Calculated properties

formula	space group	case	theory	remark	result
amorphous multicomponent oxide with In, Ga and Zn cations in a mole ratio of 1:2:1	-	O atom (bonded to 1 In, 1 Ga and 1 Zn at 1.88 to 2.15 Å), no defects, quench #7	LAK on r2SCAN geometries	such values missed their lab check; a learned potential made the glass; the sign means little, as η is near 1	¹⁷O quadrupole coupling constant (C_Q) -3.79 MHz
atomic P on the TiN(100) surface	-	P areal density 1.4 nm⁻², minimum-energy site	rev-vdW-DF2	-	P z-coordinate relative to the top atoms of the clean slab (positive towards vacuum) 1.58 Å; shortest P–N distance 1.75 Å; QTAIM charge of P -0.05 e
Pt	Fm-3m	in shear on (110) along [1-10], other stresses relaxed	r2SCAN meta-GGA	a lower, probably false magnetic state was set aside; past the first instability in r2SCAN	minimum eigenvalue of the acoustic tensor at 7% shear strain -20.2 GPa; minimum eigenvalue of the acoustic tensor at 14% shear strain -63.4 GPa; minimum eigenvalue of the acoustic tensor at 19.2% shear strain -49.4 GPa
the gas-phase abstraction Cu(hfac)(cod) + H → Cu(cyclo[CH2CH2CHCHCH2CHCHCH])(hfac) + H2	-	cod: 1,5-cyclooctadiene, hfac: hexafluoroacetylacetonate	PBE0-D3(BJ)//ωB97X-D3(BJ)	the same calculation in ωB97M-V missed its lab check on activation energies	doublet TS enthalpy relative to isolated reactants (T = 298 K) 2.4 kJ/mol
uncovered β-Ga2O3 (010) surface	-	ordered monolayer of the carboxylic acid C19H38O2 (R-COOH → RCOO* + H*, R = octadecyl, H* on a surface anion)	r2SCAN+rVV10 on rev-vdW-DF2 geometries	not checked against measurements; the uncoated surface has a lower, rebuilt form; a small difference, which magnifies errors	differential reaction energy per molecule from 1.46 to 2.91 molecules/nm² (negative = favorable) -3.7 eV; differential reaction energy per molecule from 2.91 to 4.37 molecules/nm² (negative = favorable) -3.6 eV
zinc-blende GaAs	F-43m	Ga on As's site next to S on As's site, charge 0, spin 1/2, about C1 symmetry, nucleus: As with 4 Ga at 2.45 to 2.51 Å, 3.95 Å from the atom with the most spin	HSE06 hybrid DFT	sensitive to the k-mesh	spin-up minus spin-down electron count in the atom's Voronoi cell 0.060 electrons; s-orbital spin population in the atom's PAW sphere 0.003 electrons; atomic p spin population ρp (PAW sphere) 0.032 electrons; d contribution to the site's PAW-sphere spin magnetisation 0.001 electrons
low-cristobalite SiO2(101) carrying 4.9 single (Q³) SiOH groups per 100 Å²	-	reaction O-SiF3* + H2O → O-SiF2(OH)* + HF (co-reactant's ligand exchange; following O-H* + SiF4 → O-SiF3* + HF; the grafted Si is bonded to one O of the surface), computational cell spanning 1.63 nm^2	transition-state theory on HSE06-D3(BJ)//r2SCAN+rVV10 with a ωB97M-V cluster correction	r2SCAN+rVV10 missed its lab check on barriers; a higher saddle may lie on the way	log10 of the number of barrier crossings per second per free site from the gas at 1 Torr and 100 °C -1.7; log10 of the number of barrier crossings per second per free site from the gas at 1 Torr and 200 °C -1.3; log10 of the number of barrier crossings per second per free site from the gas at 1 Torr and 300 °C -1.0; log10 of the number of barrier crossings per second per free site from the gas at 1 Torr and 400 °C -0.8; log10 k for the surface reaction of the adsorbed reactant (k in s⁻¹, 100 °C) 0.2; log10 k for the surface reaction of the adsorbed reactant (k in s⁻¹, 200 °C) 2.5
amorphous-phase TeO2	-	reaction Te-O + H2O → Te-OH + H-O of one molecule with one Te-O bond, avg. over 3 typical bond sites	r2SCAN on r2SCAN+rVV10 geometries	barely checked against measurements; a learned potential made the glass; probably about 0.2 eV too low, to judge by coupled cluster on molecules; many such bonds gave no path; at some sites the attacked bond doesn't fully break	E(TS) − E(free molecule) − E(empty glass) 1.30 eV; barrier height from the molecule's lowest-energy configuration adjacent to the bond 1.27 eV
transition state for the gas-phase protolysis reaction SiCl(OH)3 + H2O → Si(OH)4 + HCl	-	S = 0 pathway	ωB97X-D3(BJ)	-	breaking Si–Cl bond length 2.45 Å; Si-Cl Mayer bond order (breaking bond) 0.62; breaking H–O bond length 0.99 Å; H-O Mayer bond order (breaking bond) 0.86; length of the developing silicon–oxygen bond 1.84 Å; forming-bond Si-O Mayer BO 0.70
(2×1)-reconstructed Ge(100) surface with each dimer atom capped by a single H	-	etch step (*Ge)GeBr3 → *GeBr + GeBr2(g) (GeBr2 leaving; once the site has reacted with 2 HBr), lateral cell size: 1.28 nm²	RPBE//r2SCAN+rVV10	r2SCAN+rVV10 missed its lab check on barriers; the saddle covers only part of the step	activation energy 0.56 eV; overall Ea (max. rise from any state to a later one, incl. desorption) 0.56 eV
MgZnO2 (space group 26, Pmc2₁) with an H concentration of 6.6×10²⁰ cm⁻³ on O sites (1.56% of them)	-	ordered alloy, periodic array of neutral dopants, site beside 2 Mg and 2 Zn, at the undoped r2SCAN lattice, site symmetry m, no spin-orbit coupling	LAK on r2SCAN geometries	not checked against measurements; another form is close in energy, and other methods may prefer it	dopant scattering strength for electrons 0.78 eV from the band edge at scattering vector 0.56 Å⁻¹, as rms matrix element times cell volume 130 eV Å³
TaN(100) (cubic, clean, distorted)	-	surface Ta atom (bonded to 5 N, and to O of the adsorbate; 0.5 Å below the adsorbate-free surface's top heavy atom) beside reacted SOCl2 (split into OS (on Ta) and 2 × Cl (on Ta)), coverage = 0.65/nm2	RPBE ΔSCF on r2SCAN+rVV10 geometries	its lab check passed, but had no case like this; the thin slab distorts; the surface is metastable, as it has a lower form; the slab is probably too thin, so it may be 0.4 eV off; other products may be lower	ΔBE(Ta 4f7/2) vs. the substrate peak 0.02 eV
a 4-atom Zn cluster on Ru(0001), with a quarter layer of O in hcp hollows (2×2)	-	lowest flat-lying form	r2SCAN+rVV10	the slab's magnetism may be an artefact	minimum Zn-Zn interatomic distance in the cluster 2.51 Å; nearest-neighbor distance to a surface Ru atom 2.51 Å; Σq_Bader over the cluster atoms 1.01 e; cluster net spin magnetic moment from Hirshfeld analysis 0.0 μ_B; adhesion energy relative to the free cluster frozen in its supported geometry (positive = bound) 6.58 eV
WS2 (2H, freestanding monolayer, 2% biaxial tension) with Mo in place of one W atom	-	-	rev-vdW-DF2	not checked against measurements	neutral formation energy with elemental references body-centred cubic molybdenum and tungsten -0.21 eV
atomic carbon (one atom) on freestanding 1L 1H-WSe2 with one vacancy in the top Se sublayer	-	-	HSE06-D3(BJ) on r2SCAN+rVV10 geometries	barely checked against measurements	binding energy at the most stable site (relative to the free atom, positive if bound) 7.66 eV
0.25 ML O(fcc)/Ir(111)-(2×2)	-	O atom (in CO; bonded to C; one of 2 alike) of reacted Cr(CO)6 (split into C4CrO4 (on Ir), CO2 (with O from the slab, with no bond to the surface) and CO (on Ir)), coverage = 0.98/nm2	PBEsol ΔSCF on r2SCAN+rVV10 geometries	not checked against measurements; other products may be lower	O 1s BE shift (after adding the work function of the surface without adsorbates, reference: O attached to C in Cr(CO)6 vapor) -2.23 eV
titanium diboride	No. 191	nitrogen interstitial migration	r2SCAN meta-GGA	not checked against measurements; one hop wasn't confirmed by a DFT saddle, so a barrier may be higher; reaching this path from the most stable site may cost more	energy barrier to diffusion parallel to the (001) plane uncorrected for zero-point vibrations 0.40 eV; zero-point-corrected activation energy for migration in the (001) plane 0.36 eV
gaseous RhCl(CO)2	-	name: dicarbonylchlororhodium	binary-encounter-Bethe (BEB) theory on Hartree-Fock orbitals with an ωB97M-V threshold	not checked against measurements	total EI cross section (10 eV) 0.0531 Å²
w-aluminum nitride	-	zirconium on the aluminum site (Zr(Al)), charge 0, spin 1/2, about Cs symmetry, nucleus: Al with 4 N at 1.87 to 1.91 Å, 3.3 Å from the atom with the most spin	PBEsol on HSE06 geometries	the isotropic part lacks core polarization	isotropic hyperfine parameter a for ²⁷Al 20.9 MHz; ²⁷Al anisotropic hyperfine constant b (A∥ = a + 2b) 1.58 MHz
Ta2AlC	No. 194	vacancy-mediated migration of silicon, substitutional on the Al site, paired with V_Al	r2SCAN meta-GGA	-	Bader charge on Si in the most stable configuration -1.20 e; local magnetic moment on Si in the most stable configuration 0 μ_B; relaxation volume in the lowest-energy state -4.7 Å³; shortest Si–Ta interatomic distance in the most stable configuration 2.73 Å; shortest Si–Al interatomic distance in the most stable configuration 3.00 Å
W2C	P-31m	O migration by the interstitial mechanism, in the slowest direction, along [001]	r2SCAN + harmonic transition-state theory	not checked against measurements; most of the impurity would be trapped at vacancies, so a measured diffusivity would be lower	log₁₀ D (D in m²/s) at 100 °C -33.9; log₁₀ D (D in m²/s) at 400 °C -21.7; log₁₀ D (D in m²/s) at 800 °C -16.1; diffusion Ea (local Arrhenius slope, 400 °C) 2.02 eV; log10 of the diffusion pre-exponential factor D0 (m²/s) at 400 °C -6.6
reactant complex of the gas-phase abstraction Ru(cod)(CO)3 + H → Ru(cyclo[CH2CH2CHCHCH2CHCHCH])(CO)3 + H2	-	doublet; cod: 1,5-cyclooctadiene	ωB97M-V//ωB97X-D3(BJ)	not checked against measurements	ΔH(298 K) relative to separated reactants -107.0 kJ/mol
niobium trialuminide	No. 139	S at a vacancy trap on the Nb sublattice, relative to the defect-free crystal, S adjacent to 8 Al, H2S as S source and H2 as by-product, pure Nb as reservoir for the removed Nb	RPBE on rescaled r2SCAN geometries	not checked against measurements	solution energy E_sol excluding zero-point energy 2.44 eV; solution energy including r2SCAN zero-point energy 2.36 eV
amorphous multicomponent oxide with In, Ga and Zn cations in a mole ratio of 5:1:6	-	In atom (neighbours O at 2.10, 2.17, 2.17 and 2.39 Å; H at 1.79 Å; nearest metal Zn at 3.02 Å; 1.79 Å from the defect) at an O vacancy with one H 2.7 Å away (charge -1; as H on metal; the missing O was bonded to 2 In and 2 Zn; the metals nearest to the vacant site are In at 1.7 Å, Zn at 1.9 Å, In at 2.0 Å, Zn at 2.7 Å and Ga at 3.6 Å)	r2SCAN meta-GGA	not checked against measurements; a learned potential made the glass; it may ionize in a larger cell; metals trap two of the electrons, and in HSE06 such forms are almost never as stable as charge +1; without the cell's charged background, about 0.2 eV higher per unit of positive charge; with the core hole its sign may differ	initial-state In 1s core-level shift (CLS) from the mean In binding energy in the defect-free film 0.24 eV; ΔEB(In 1s, initial state) with respect to the same site in the defect-free cell 0.04 eV
platinum dialuminide	No. 225	CaF2 prototype, tensile axis ∥ [100], constant hydrostatic P = 8 GPa, other σij relaxed, σ = ε = 0 under pressure alone	r2SCAN meta-GGA	past the first instability in r2SCAN	length of the most stretched Al–Al bond at 40% tensile strain 4.061 Å; length of the most stretched Al–Al bond at 42.5% tensile strain 4.133 Å; length of the most stretched Al–Al bond at 45% tensile strain 4.206 Å; length of the most stretched Al–Al bond at 47.5% tensile strain 4.278 Å; length of the most stretched Al–Al bond at 50% tensile strain 4.351 Å; length of the most stretched Al–Al bond at 52.5% tensile strain 4.423 Å
initially bare Au(100), after adsorbing 5.9 H per nm²	-	reaction 1/2 H2(g) → H(surface), 1.34 nm² cell	r2SCAN+rVV10	this method missed its lab check	integral reaction energy at this coverage, averaged from zero coverage -0.01 eV; mean differential reaction energy over the coverage step from 3.0 per nm² to this coverage 0.00 eV
Bi at the Σ5 (001) twist grain boundary in bcc Mo	-	one solute atom per 0.99 nm²	RPBE	only its sign in r2SCAN was checked against measurements	free-surface minus interface segregation energy per solute atom (Rice-Wang, negative = embrittling), with the most stable site on either fracture surface -3.40 eV
zirconium silicate	No. 141	oxygen divacancy (Vac(O)–Vac(O)), net charge -2 e	r2SCAN meta-GGA	such values missed their lab check	O 1s XPS binding energy shift from the pristine host (initial-state approximation, one atom 4.2 Å away from the defect center) -0.31 eV
amorphous In-Ga-Zn oxide (In:Ga:Zn = 3:2:1)	-	Ga atom (neighbours O at 1.82, 1.88 and 1.94 Å; H at 1.52 Å; nearest metal Zn at 2.77 Å; 1.52 Å from the defect) at an O vacancy holding one H (charge -1; as H on metal; the missing O was bonded to 1 In, 1 Ga and 1 Zn; nearest metals In at 1.7 Å, Ga at 1.8 Å, Ga at 2.7 Å, Ga at 3.1 Å and In at 3.7 Å)	LAK ΔSCF on r2SCAN geometries	not checked against measurements; a learned potential made the glass; metals trap two of the electrons, and in HSE06 such forms are almost never as stable as charge +1; includes a lasting rearrangement of the glass; without the cell's charged background, about 0.2 eV higher per unit of positive charge	Ga 2p chemical shift in binding energy, referenced to the average of all Ga sites in the defect-free film 0.02 eV
nickel disilicide	No. 225	vacancy-mediated migration of antimony, substitutional on the Si site, paired with a Si vacancy, chemical potentials limited by the elemental phases or spontaneous vacancy formation, competing compounds neglected	RPBE on r2SCAN geometries	the same calculation in r2SCAN missed its lab check; an upper bound; diffusion in real samples may be far faster	Ea for diffusion, equilibrium cv, Ni-rich 0.80 eV; Ea for diffusion, equilibrium cv, Si-rich 1.27 eV
amorphous multicomponent oxide with In, Ga and Zn cations in a mole ratio of 2:1:2	-	O atom (bonded to 1 In and 2 Ga; 2.79 Å from the defect) at interstitial H (charge -1; as H on metal; nearest metals Zn at 1.7 Å, Ga at 2.0 Å, Zn at 2.0 Å, Ga at 3.1 Å and Zn at 3.2 Å)	r2SCAN meta-GGA	not checked against measurements; a learned potential made the glass; usually not the lowest form at this charge; without the cell's charged background, about 0.2 eV higher per unit of positive charge; with the core hole its sign may differ	initial-state O 1s core-level shift (CLS) from the mean O binding energy in the defect-free film 0.10 eV; ΔEB(O 1s, initial state) with respect to the same site in the defect-free cell -0.31 eV
diamond cubic silicon	No. 227	nitrogen-nickel pair (N(Si)–Ni(i)), total magnetic moment 0 μB for q = +1 and 1 μB for q = 0, metastable configuration at q = 0	r2SCAN meta-GGA	such energies were too low in their lab check	classical (Franck-Condon) emission energy for radiative electron capture at charge +1 0.43 eV; vertical photoionisation energy for hole release from charge state +1 0.34 eV